Relaxed structures from a DFT study of these cases:
- the reaction Hf(acnac)2* + F* + Hacnac(g) → Hf(acnac)3* + HF(g) (acnac = 4-iminopent-2-en-2-olate) at a top Hf atom (originally bonded to 6 F; already out on the surface, 6.3 Å from its lattice site) on fluorinated monoclinic HfO2(-111), with 18.3 F per nm²
- the reaction Hf(acnac)3* + F* → Hf vacancy + HfF(acnac)3(g) (acnac = 4-iminopent-2-en-2-olate) at a top Hf atom (originally bonded to 6 F; already out on the surface, 6.3 Å from its lattice site) on fluorinated monoclinic HfO2(-111), with 18.3 F per nm²
- the reaction Hf* + 4 F* → Hf vacancy + HfF4(g) at a top Hf atom (originally bonded to 6 F; already out on the surface, 6.3 Å from its lattice site) on fluorinated monoclinic HfO2(-111), with 18.3 F per nm²
- the reaction Hf* + 4 F* + 3 Hacnac(g) → Hf vacancy + HfF(acnac)3(g) + 3 HF(g) (acnac = 4-iminopent-2-en-2-olate) at a top Hf atom (originally bonded to 6 F; already out on the surface, 6.3 Å from its lattice site) on fluorinated monoclinic HfO2(-111), with 18.3 F per nm²
- a top Hf atom (originally bonded to 6 F; already out on the surface, 6.3 Å from its lattice site) carrying 2 acnac (the surface has 2 F fewer; acnac = 4-iminopent-2-en-2-olate) on fluorinated monoclinic HfO2(-111), with 18.3 F per nm²
- a top Hf atom (originally bonded to 6 F; already out on the surface, 6.3 Å from its lattice site) carrying 3 acnac (the surface has 3 F fewer; acnac = 4-iminopent-2-en-2-olate) on fluorinated monoclinic HfO2(-111), with 18.3 F per nm²

They can include metastable forms and reference structures, such as a clean host or a free molecule. Learned potentials proposed many of the starting structures, and made any amorphous part.

A slab (C15F45H24Hf36N3O51), relaxed in r2SCAN+rVV10 with the first 48 atoms held:
174
Lattice="11.8704 0 0 -4.9449 11.0328 0 0 0 30" pbc="T T F"
F 9.338 1.95 6.002
F 3.736 5.632 6
F -1.868 9.308 6
F 6.496 1.331 6.55
F 0.893 5.012 6.549
F 7.156 8.689 6.55
F 2.478 2.904 6.79
F 8.741 6.584 6.793
F 3.136 10.257 6.793
F -0.059 2.375 6.91
F 6.208 6.051 6.912
F 0.603 9.726 6.913
F 7.902 3.656 7.112
F 2.297 7.333 7.113
F -3.308 11.009 7.113
F 10.588 0.273 7.436
F 4.982 3.952 7.436
F -0.624 7.63 7.437
O 4.238 0.622 7.831
Hf 9.644 2.478 7.787
O -1.368 4.301 7.831
Hf 4.039 6.155 7.787
O 4.898 7.978 7.832
Hf -1.566 9.832 7.787
Hf 6.326 0.195 8.047
Hf 0.721 3.875 8.045
Hf 6.986 7.552 8.046
Hf 3.796 2.488 8.232
Hf -1.809 6.166 8.234
Hf 4.457 9.844 8.233
F 8.348 0.873 8.5
F 2.743 4.551 8.499
F -2.862 8.229 8.502
Hf 0.484 0.349 8.714
Hf 6.749 4.027 8.713
Hf 1.143 7.705 8.713
F 1.806 2.053 8.871
O 5.873 2.157 8.941
F 8.072 5.729 8.873
O 0.267 5.835 8.941
F 2.467 9.407 8.875
O 6.533 9.512 8.942
O -0.677 2.062 9.205
O 5.588 5.74 9.205
O -0.017 9.419 9.206
O 8.494 3.226 9.455
O 2.889 6.904 9.455
O -2.716 10.583 9.456
O 3.796 2.895 10.189
O -1.785 6.602 10.166
O 4.475 10.293 10.169
O 6.602 0.186 10.507
O 1.011 3.871 10.51
O 7.261 7.555 10.482
O 0.219 0.274 10.796
O 6.481 3.937 10.818
O 0.88 7.62 10.821
Hf 5.481 1.99 11.124
Hf -0.104 5.655 11.117
Hf 6.14 9.332 11.097
Hf -0.271 2.312 11.237
O 4.862 7.771 11.232
O 4.204 0.419 11.303
O -1.389 4.088 11.252
Hf 5.976 5.994 11.29
Hf 0.394 9.67 11.312
Hf 8.544 3.498 11.515
O 4.026 5.354 11.532
Hf 2.93 7.145 11.493
Hf -2.673 10.855 11.49
O 9.666 1.693 11.613
O -1.565 9.059 11.584
Hf -2.843 7.467 11.712
Hf 8.385 0.097 11.755
Hf 2.789 3.777 11.799
O 8.021 5.551 11.99
O 2.466 9.194 12.039
O 1.755 1.84 12.053
O 7.236 1.894 12.301
O 1.635 5.591 12.335
O -3.963 9.294 12.27
O -1.203 6.5 12.638
O 4.482 2.855 12.711
O 5.118 10.166 12.654
F -0.199 2.705 13.294
O 5.969 6.289 13.342
O 0.506 10.011 13.35
O 8.696 3.678 13.59
O 3.277 7.297 13.579
O -2.325 10.976 13.729
O 8.06 0.019 13.934
O 2.403 3.711 13.948
O -3.25 7.349 13.865
F 0.727 7.509 13.987
Hf 7.668 5.387 14.093
Hf 2.191 9.096 14.148
Hf 1.424 1.768 14.21
O 0.218 0.127 14.266
Hf 7.686 2.109 14.435
Hf -3.518 9.363 14.431
F 0.005 5.172 14.494
F 5.637 1.348 14.628
O 6.446 3.791 14.59
Hf 1.995 5.713 14.582
F 6.299 8.725 14.586
Hf -1.256 6.876 14.656
Hf 5.226 10.798 14.668
F 9.759 1.716 14.756
Hf 4.483 3.397 14.799
O -1.519 8.874 14.888
Hf 4.912 7.092 15.026
Hf -0.625 10.705 14.976
O 3.991 5.316 15.093
F 3.28 1.673 15.231
F 4.042 9.114 15.187
F 9.294 5.52 15.435
F 6.742 6.286 15.718
F 2.364 7.502 15.702
F 1.174 9.877 15.746
F 0.713 2.386 15.845
F 7.664 1.736 16.312
F -3.751 9.486 16.316
F -0.331 6.878 16.4
F 1.626 5.186 16.461
F 5.45 10.695 16.555
F 4.785 3.067 16.655
F -1.069 10.819 16.819
F 4.819 7.334 16.918
H 7.764 4.898 17.733
H 2.777 10.537 17.867
H 1.24 1.151 17.984
H 7.666 3.157 18.083
H 2.898 7.231 18.147
H 3.877 9.154 18.076
N -1.544 5.138 18.23
H -2.156 5.948 18.203
C 9.642 4.013 18.315
C 10.26 2.757 18.432
O 0.577 3.604 18.372
C 8.141 4.092 18.367
N 1.939 7.479 18.375
H 9.639 1.873 18.483
C -0.23 2.616 18.469
Hf 0.581 5.724 18.48
C 3.011 9.667 18.487
H 11.575 0.456 18.559
C 1.815 8.766 18.596
H -2.555 9.199 18.62
C 0.407 1.277 18.677
H 4.212 2.96 18.949
C 0.588 9.364 18.952
H 0.554 10.44 19.044
O 2.518 5.086 19.096
O -0.643 7.361 19.055
C -0.57 8.65 19.143
H 7.839 4.327 19.393
H 4.961 4.446 19.479
C -1.862 9.339 19.455
H 3.271 10.053 19.476
H -1.727 10.408 19.607
H 0.83 1.257 19.687
C 4.262 3.665 19.783
C 2.906 4.26 19.988
H -2.32 8.891 20.34
N 0.316 5.39 20.601
H 4.629 3.153 20.67
H -0.509 5.817 21.006
C 2.148 3.937 21.111
C 0.933 4.563 21.425
H 2.576 3.263 21.839
H -0.484 3.526 22.629
C 0.3 4.277 22.757
H -0.167 5.175 23.165
H 1.022 3.894 23.476

A slab (C15F45H24Hf36N3O51), relaxed in r2SCAN+rVV10 with the first 48 atoms held:
174
Lattice="11.8704 0 0 -4.9449 11.0328 0 0 0 30" pbc="T T F"
F 9.338 1.95 6.002
F 3.736 5.632 6
F -1.868 9.308 6
F 6.496 1.331 6.55
F 0.893 5.012 6.549
F 7.156 8.689 6.55
F 2.478 2.904 6.79
F 8.741 6.584 6.793
F 3.136 10.257 6.793
F -0.059 2.375 6.91
F 6.208 6.051 6.912
F 0.603 9.726 6.913
F 7.902 3.656 7.112
F 2.297 7.333 7.113
F -3.308 11.009 7.113
F 10.588 0.273 7.436
F 4.982 3.952 7.436
F -0.624 7.63 7.437
O 4.238 0.622 7.831
Hf 9.644 2.478 7.787
O -1.368 4.301 7.831
Hf 4.039 6.155 7.787
O 4.898 7.978 7.832
Hf -1.566 9.832 7.787
Hf 6.326 0.195 8.047
Hf 0.721 3.875 8.045
Hf 6.986 7.552 8.046
Hf 3.796 2.488 8.232
Hf -1.809 6.166 8.234
Hf 4.457 9.844 8.233
F 8.348 0.873 8.5
F 2.743 4.551 8.499
F -2.862 8.229 8.502
Hf 0.484 0.349 8.714
Hf 6.749 4.027 8.713
Hf 1.143 7.705 8.713
F 1.806 2.053 8.871
O 5.873 2.157 8.941
F 8.072 5.729 8.873
O 0.267 5.835 8.941
F 2.467 9.407 8.875
O 6.533 9.512 8.942
O -0.677 2.062 9.205
O 5.588 5.74 9.205
O -0.017 9.419 9.206
O 8.494 3.226 9.455
O 2.889 6.904 9.455
O -2.716 10.583 9.456
O 3.795 2.906 10.187
O -1.786 6.594 10.171
O 4.479 10.302 10.158
O 6.594 0.192 10.483
O 1.012 3.872 10.523
O 7.266 7.556 10.477
O 0.212 0.263 10.8
O 6.483 3.945 10.813
O 0.879 7.618 10.822
Hf 5.474 1.997 11.111
Hf -0.104 5.658 11.13
Hf 6.158 9.317 11.07
O 4.858 7.775 11.204
O 4.205 0.418 11.276
Hf -0.263 2.305 11.258
O -1.384 4.084 11.259
Hf 5.973 5.993 11.284
Hf 0.373 9.673 11.31
Hf 8.55 3.504 11.51
O 4.024 5.36 11.548
Hf 2.926 7.144 11.496
Hf -2.677 10.865 11.508
O 9.667 1.686 11.634
O -1.564 9.055 11.58
Hf 8.349 0.114 11.704
Hf -2.833 7.465 11.725
Hf 2.771 3.773 11.81
O 8.028 5.546 11.993
O 2.424 9.221 12.028
O 1.755 1.839 12.055
O 7.235 1.908 12.282
O -3.961 9.275 12.287
O 1.639 5.598 12.354
O 5.054 10.138 12.603
O 4.487 2.842 12.699
O -1.19 6.515 12.654
F -0.173 2.714 13.305
O 5.988 6.318 13.322
O 0.477 10.027 13.389
O 8.732 3.674 13.598
O 3.309 7.395 13.568
O -2.287 10.968 13.65
O 8.062 0.04 13.915
O 2.398 3.661 13.938
O -3.245 7.37 13.873
O 0.16 0.13 14.015
Hf 7.676 5.399 14.088
F 0.736 7.519 14.064
Hf 2.194 9.107 14.135
Hf 1.434 1.717 14.258
Hf 7.714 2.135 14.428
F 6.216 8.736 14.408
Hf -3.551 9.402 14.442
O 6.449 3.795 14.503
F -0.038 5.187 14.547
Hf 5.218 10.748 14.504
F 5.701 1.344 14.692
Hf 1.962 5.654 14.654
Hf -1.275 6.907 14.694
F 9.784 1.646 14.831
Hf 4.495 3.393 14.751
O 4.023 5.314 14.981
Hf 4.89 7.092 14.974
O -1.582 8.915 14.981
Hf -0.636 10.7 15.018
F 3.342 1.672 15.219
F 4.012 9.197 15.292
F 9.274 5.529 15.462
F 6.7 6.243 15.701
F 0.6 2.367 15.831
F 2.437 7.389 15.758
F 1.2 9.806 15.755
F -3.206 10.975 15.948
F 7.787 2.063 16.348
F 7.773 8.799 16.293
F 1.785 4.863 16.369
F -0.433 6.93 16.437
F 5.966 10.536 16.396
F 4.82 3.166 16.637
F 4.853 7.384 16.884
O -0.682 10.933 16.983
H 6.866 0.32 17.726
H 10.251 1.1 17.845
H -1.371 4.151 17.779
H 5.736 8.589 17.924
Hf -4.217 10.578 17.904
H 5.813 1.673 18.052
C -0.083 10.805 18.143
O 1.989 1.122 18.232
N 11.186 1.216 18.22
H -3.071 8.16 18.239
N -2.567 9.042 18.316
C 6.043 0.654 18.362
H 9.304 2.975 18.352
H 3.861 2.995 18.53
C 10.264 3.441 18.578
N 6.294 9.042 18.648
C -0.496 2.439 18.661
C 1.93 2.214 18.922
H -0.339 7.044 18.875
C -1.438 8.861 18.931
C -0.443 9.877 19.078
C 0.747 2.878 19.161
H 5.603 6.437 19.254
H 6.37 0.636 19.4
C 3.236 2.756 19.392
H -1.685 4.012 19.505
C -1.097 7.516 19.504
H 4.238 7.499 19.459
H 0.797 3.861 19.608
H -1.972 6.866 19.551
C 6.134 8.431 19.806
C 5.214 7.246 19.875
H 0.231 9.772 19.919
H 3.751 1.983 19.969
H 3.105 3.647 20.003
O -4.023 10.699 19.997
H -0.678 7.625 20.506
H 5.096 6.89 20.896
C 6.797 8.841 20.977
C -4.275 9.971 21.018
H 6.625 8.289 21.889
H -2.566 10.489 22.165
C -3.649 10.438 22.296
H 0.956 0.422 22.509
H -3.887 9.791 23.138

A slab (C15F45H24Hf36N3O51), relaxed in r2SCAN+rVV10 with the first 48 atoms held:
174
Lattice="11.8704 0 0 -4.9449 11.0328 0 0 0 30" pbc="T T F"
F 9.338 1.95 6.002
F 3.736 5.632 6
F -1.868 9.308 6
F 6.496 1.331 6.55
F 0.893 5.012 6.549
F 7.156 8.689 6.55
F 2.478 2.904 6.79
F 8.741 6.584 6.793
F 3.136 10.257 6.793
F -0.059 2.375 6.91
F 6.208 6.051 6.912
F 0.603 9.726 6.913
F 7.902 3.656 7.112
F 2.297 7.333 7.113
F -3.308 11.009 7.113
F 10.588 0.273 7.436
F 4.982 3.952 7.436
F -0.624 7.63 7.437
O 4.238 0.622 7.831
Hf 9.644 2.478 7.787
O -1.368 4.301 7.831
Hf 4.039 6.155 7.787
O 4.898 7.978 7.832
Hf -1.566 9.832 7.787
Hf 6.326 0.195 8.047
Hf 0.721 3.875 8.045
Hf 6.986 7.552 8.046
Hf 3.796 2.488 8.232
Hf -1.809 6.166 8.234
Hf 4.457 9.844 8.233
F 8.348 0.873 8.5
F 2.743 4.551 8.499
F -2.862 8.229 8.502
Hf 0.484 0.349 8.714
Hf 6.749 4.027 8.713
Hf 1.143 7.705 8.713
F 1.806 2.053 8.871
O 5.873 2.157 8.941
F 8.072 5.729 8.873
O 0.267 5.835 8.941
F 2.467 9.407 8.875
O 6.533 9.512 8.942
O -0.677 2.062 9.205
O 5.588 5.74 9.205
O -0.017 9.419 9.206
O 8.494 3.226 9.455
O 2.889 6.904 9.455
O -2.716 10.583 9.456
O 3.799 2.901 10.187
O -1.783 6.605 10.163
O 4.473 10.296 10.176
O 6.604 0.186 10.507
O 1.011 3.867 10.506
O 7.265 7.566 10.482
O 0.215 0.269 10.795
O 6.482 3.938 10.819
O 0.882 7.625 10.818
Hf 5.482 1.992 11.124
Hf -0.095 5.653 11.114
Hf 6.135 9.332 11.1
Hf -0.271 2.311 11.236
O 4.858 7.774 11.21
O 4.203 0.417 11.286
O -1.387 4.087 11.253
Hf 5.979 5.998 11.287
Hf 0.394 9.67 11.3
Hf 8.545 3.496 11.515
Hf 2.929 7.147 11.506
Hf -2.673 10.861 11.479
O 9.666 1.687 11.616
O 4.04 5.358 11.553
O -1.565 9.064 11.587
Hf -2.843 7.467 11.707
Hf 8.381 0.097 11.764
Hf 2.788 3.782 11.801
O 1.748 1.836 12.046
O 8.027 5.548 11.984
O 2.449 9.207 12.051
O 7.236 1.892 12.302
O 1.65 5.592 12.315
O -3.962 9.3 12.287
O -1.206 6.507 12.62
O 4.473 2.825 12.711
O 5.114 10.146 12.676
F -0.211 2.681 13.293
O 6.005 6.358 13.325
O 0.504 10.048 13.353
O 8.705 3.68 13.592
O 3.298 7.358 13.585
O -2.318 10.985 13.711
O 2.395 3.686 13.925
O -3.259 7.359 13.865
F 0.752 7.53 13.911
O 8.06 0.03 13.963
Hf 7.672 5.397 14.088
Hf 1.426 1.781 14.209
Hf 2.198 9.096 14.165
O 0.226 0.117 14.257
Hf 7.693 2.132 14.448
F -0.007 5.132 14.405
Hf -3.512 9.367 14.412
O 6.425 3.804 14.514
Hf 1.954 5.702 14.645
Hf -1.24 6.871 14.63
F 5.652 1.347 14.694
F 6.337 8.753 14.708
Hf 5.232 10.8 14.681
F 9.764 1.715 14.772
Hf 4.471 3.405 14.79
O -1.518 8.882 14.847
Hf -0.626 10.708 14.916
O 4.012 5.327 14.99
Hf 4.913 7.096 15.005
F 4.038 9.134 15.236
F 3.28 1.654 15.263
F 9.322 5.513 15.417
F 6.737 6.259 15.711
F 2.352 7.478 15.739
F 0.651 2.361 15.831
F 1.128 9.864 15.766
F -0.129 6.865 16.204
F 7.692 1.977 16.349
F 1.805 4.885 16.356
F -3.598 9.679 16.356
F 4.796 3.121 16.648
F 5.501 10.756 16.576
F -1.246 10.686 16.791
F 4.794 7.283 16.898
H 8.143 5.392 17.603
O -2.747 7.752 17.915
H 0.31 0.453 17.963
H 0.614 3.764 18.034
H -0.556 2.435 18.094
N 1.272 0.628 18.244
H 1.674 6.628 18.193
C -2.277 6.685 18.493
H 0.331 9.525 18.485
Hf -2.52 9.782 18.507
C 1.468 1.879 18.585
C 0.33 2.856 18.567
C 8.659 5.516 18.554
N -0.446 8.88 18.587
H 9.167 4.592 18.826
H 5.822 1.831 18.897
C -0.064 7.66 18.86
H 5.038 8.002 18.867
H 2.025 8.2 18.93
C 2.728 2.351 19.014
C -1.004 6.607 19.011
C 1.389 7.317 18.991
O 7.346 9.373 19.04
H 2.87 3.419 19.102
O 3.691 0.225 19.348
C 3.775 1.515 19.332
H 7.887 5.733 19.299
H -0.648 5.65 19.365
H 0.089 3.131 19.598
H 4.821 9.598 19.553
C 5.117 2.069 19.699
H 5.095 3.151 19.817
C 5.238 8.608 19.752
H 1.574 6.807 19.94
C 6.714 8.733 19.945
H 5.481 1.597 20.614
H 4.748 8.167 20.619
N -2.39 9.15 20.579
H -1.469 9.29 20.978
C 7.34 8.204 21.069
C -3.186 8.457 21.37
H 6.743 7.663 21.789
H -1.989 7.053 22.422
C -2.617 7.919 22.651
H -1.985 8.665 23.137
H -3.395 7.605 23.343

A slab (C15F45H24Hf36N3O51), relaxed in r2SCAN+rVV10 with the first 48 atoms held:
174
Lattice="11.8704 0 0 -4.9449 11.0328 0 0 0 30" pbc="T T F"
F 9.338 1.95 6.002
F 3.736 5.632 6
F -1.868 9.308 6
F 6.496 1.331 6.55
F 0.893 5.012 6.549
F 7.156 8.689 6.55
F 2.478 2.904 6.79
F 8.741 6.584 6.793
F 3.136 10.257 6.793
F -0.059 2.375 6.91
F 6.208 6.051 6.912
F 0.603 9.726 6.913
F 7.902 3.656 7.112
F 2.297 7.333 7.113
F -3.308 11.009 7.113
F 10.588 0.273 7.436
F 4.982 3.952 7.436
F -0.624 7.63 7.437
O 4.238 0.622 7.831
Hf 9.644 2.478 7.787
O -1.368 4.301 7.831
Hf 4.039 6.155 7.787
O 4.898 7.978 7.832
Hf -1.566 9.832 7.787
Hf 6.326 0.195 8.047
Hf 0.721 3.875 8.045
Hf 6.986 7.552 8.046
Hf 3.796 2.488 8.232
Hf -1.809 6.166 8.234
Hf 4.457 9.844 8.233
F 8.348 0.873 8.5
F 2.743 4.551 8.499
F -2.862 8.229 8.502
Hf 0.484 0.349 8.714
Hf 6.749 4.027 8.713
Hf 1.143 7.705 8.713
F 1.806 2.053 8.871
O 5.873 2.157 8.941
F 8.072 5.729 8.873
O 0.267 5.835 8.941
F 2.467 9.407 8.875
O 6.533 9.512 8.942
O -0.677 2.062 9.205
O 5.588 5.74 9.205
O -0.017 9.419 9.206
O 8.494 3.226 9.455
O 2.889 6.904 9.455
O -2.716 10.583 9.456
O 3.799 2.904 10.184
O -1.782 6.607 10.165
O 4.48 10.298 10.172
O 6.603 0.188 10.502
O 1.01 3.871 10.506
O 7.269 7.561 10.482
O 0.213 0.266 10.794
O 6.485 3.941 10.817
O 0.879 7.623 10.821
Hf 5.48 1.996 11.119
Hf -0.101 5.656 11.122
Hf 6.148 9.322 11.082
Hf -0.268 2.309 11.241
O -1.389 4.084 11.242
O 4.859 7.774 11.202
O 4.205 0.42 11.283
Hf 5.979 5.995 11.285
Hf 0.389 9.671 11.317
Hf 8.55 3.496 11.517
O 4.035 5.361 11.547
Hf 2.928 7.147 11.499
Hf -2.672 10.871 11.485
O 9.673 1.679 11.636
O -1.564 9.065 11.602
Hf 8.364 0.1 11.741
Hf -2.831 7.463 11.717
Hf 2.782 3.784 11.794
O 1.751 1.842 12.035
O 8.034 5.544 11.99
O 2.448 9.208 12.036
O 7.237 1.899 12.292
O 1.643 5.594 12.327
O -3.956 9.298 12.276
O -1.206 6.499 12.637
O 4.478 2.84 12.699
O 5.096 10.117 12.66
F -0.192 2.741 13.287
O 6.01 6.353 13.314
O 0.501 10.035 13.369
O 8.724 3.669 13.601
O 3.294 7.358 13.58
O -2.31 11.003 13.718
O 8.075 0.038 13.929
O 2.397 3.681 13.919
O -3.244 7.375 13.876
F 0.722 7.528 13.963
O 0.187 0.153 14.099
Hf 7.679 5.396 14.085
Hf 1.424 1.787 14.215
Hf 2.186 9.095 14.152
Hf 7.696 2.125 14.44
Hf -3.505 9.408 14.388
O 6.441 3.806 14.505
F -0.015 5.174 14.487
F 5.65 1.36 14.645
Hf 1.969 5.69 14.637
F 6.349 8.747 14.644
Hf 5.241 10.777 14.584
Hf -1.255 6.895 14.674
Hf 4.481 3.397 14.771
F 9.77 1.673 14.852
O -1.549 8.909 14.941
O 4.029 5.324 14.974
Hf 4.908 7.103 14.985
Hf -0.617 10.718 15.006
F 4.036 9.149 15.225
F 3.269 1.676 15.283
F 9.289 5.523 15.443
F 6.726 6.293 15.691
F 2.315 7.466 15.732
F 0.602 2.3 15.831
F 1.204 9.872 15.754
F -3.625 10.064 16.236
F 7.679 1.913 16.342
F 1.813 4.869 16.338
F -0.312 6.901 16.352
F 5.767 10.476 16.487
F 4.871 3.137 16.621
F 4.696 7.308 16.872
F -0.816 10.891 16.886
H 9.802 4.191 17.646
H 7.622 5.238 18.024
H 9.615 1.073 18.092
H 3.386 2.614 18.126
H 6.054 6.075 18.097
O 7.009 8.387 18.129
O 1.358 1.109 18.288
N 10.587 1.26 18.319
H 8.684 2.998 18.341
H -0.134 8.139 18.291
C 7.748 7.361 18.394
H 4.597 8.98 18.37
Hf 7.01 10.483 18.411
C 9.64 3.501 18.48
C 7.055 6.032 18.51
C -1.086 2.534 18.551
C -2.769 7.456 18.641
C 1.343 2.348 18.659
C 0.186 3.066 18.846
H -2.194 6.548 18.761
C 2.685 2.964 18.88
H 2.647 4.052 18.869
C -2.12 8.695 18.856
N -2.778 9.824 18.897
N 4.977 9.698 18.984
H -2.165 10.622 19.02
H 0.262 4.121 19.073
C -0.64 8.674 19.097
H -0.237 9.684 19.162
H 2.597 8.77 19.256
H 9.601 4.105 19.389
H 6.983 5.773 19.57
H 3.067 2.632 19.852
H -0.425 8.141 20.027
C 4.225 9.965 20.011
C 2.854 9.366 20.132
H 2.115 10.162 20.245
O 6.947 10.82 20.421
H 2.787 8.739 21.023
C 4.677 10.807 21.066
C 10.94 0.121 21.24
H 8.916 0.041 21.841
H -0.028 1.831 22.104
C 11.398 0.89 22.438
H 0.313 0.33 22.95
H 10.585 1.098 23.13
